transition-state theory on r²SCAN+rVV10 (no better than guessing on published processes) predicts that the initial uptake of tricarbonyl(trimethylenemethane)ruthenium with no inhibitor on bare Ru(0001) versus amorphous SiO2 with 4.1 Si-CH3 per nm² (precursor gas at 10 Pa) (remark: this method missed its lab check on sticking probabilities; first steps on ideal surfaces, not a film's selectivity; one patch of a glass that a learned potential made; the slab may have a lower form; this approach missed its lab check on selectivity; uptake on Ru(0001) may be too high; uptake on methylated SiO2 may be too low) has a log10 of the uptake rate on Ru(0001) over that on methylated SiO2 (150 °C) of 19.5, a log10 of the uptake rate on Ru(0001) over that on methylated SiO2 (250 °C) of 16.2 and a log10 of the uptake rate on Ru(0001) over that on methylated SiO2 (350 °C) of 13.9.